magnesium zinc selenide (MgZnSe₂) (P4̄m2), Gd-for-Zn substitution, alloy with an ordered atomic arrangement / r2SCAN+rVV10 with HSE06 band edges (remark: this method missed its lab check) / highest stable defect charge state: 1 e / lowest thermodynamically stable charge state: 0.00 e
indium aluminum arsenide (In₃AlAs₄) (P4̄3m), Bi-for-Al substitution, alloy with an ordered atomic arrangement / HSE06 (remark: a charge may not be stable) / highest stable defect charge state: 2 e
cubic boron phosphide, Br-for-P substitution / r2SCAN with HSE06 band edges (remark: a further charge may be stable) / highest stable defect charge state: 2 e / lowest thermodynamically stable charge state: 0.00 e
orthorhombic Sb2Se3 (Pnma), Mg on Sb's site, on the 4c site with 6 Se neighbours at a mean 2.95 Å / DD-RSH-CAM (remark: this method missed its lab check) / highest stable defect charge state: 1 e / lowest thermodynamically stable charge state: -1 e
magnesium zinc oxide (MgZnO₂) (Pmc2₁), B-for-O substitution, ordered alloy, 2a site coordinated by 2 Mg and 2 Zn at an average distance of 1.98 Å / r2SCAN with HSE06 band edges / highest stable defect charge state: 5 e / lowest thermodynamically stable charge state: 0.00 e
GaAl7N8 (Cm), Se on N's site, an ordered alloy, on the 4b site with 3 Al + 1 Ga neighbours at a mean 1.90 Å / DD-RSH-CAM (remark: a lower state may be missing; a further charge may be stable; this method missed its lab check) / highest stable defect charge state: 1 e / lowest thermodynamically stable charge state: -1 e
magnesium zinc selenide (MgZn₃Se₄) (P4̄3m), C-for-Se substitution, alloy with an ordered atomic arrangement / DD-RSH-CAM (remark: a charge may not be stable; a further charge may be stable) / highest stable defect charge state: 4 e
LiNbO3-type lithium tantalate, Se-for-O substitution / r2SCAN with HSE06 band edges (remark: a further charge may be stable) / highest stable defect charge state: 4 e / lowest thermodynamically stable charge state: 0.00 e
cubic BAs (F-43m), Li on B's site / HSE06 (remark: a further charge may be stable) / highest stable defect charge state: 1 e / lowest thermodynamically stable charge state: -2 e
Aurivillius-phase strontium bismuth tantalate (Cmc2₁), Mg-for-Bi substitution / HSE06 (remark: a further charge may be stable; not checked against measurements) / highest stable defect charge state: 1 e / lowest thermodynamically stable charge state: -1 e
rhombohedral bismuth selenide, Zr-for-Bi substitution / HSE06 (remark: a further charge may be stable; this method missed its lab check) / highest stable defect charge state: 1 e / lowest thermodynamically stable charge state: 0.00 e
galena (lead sulfide), Cl-for-S substitution / DD-RSH-CAM (remark: a further charge may be stable; this method missed its lab check) / highest stable defect charge state: 1 e / lowest thermodynamically stable charge state: 0.00 e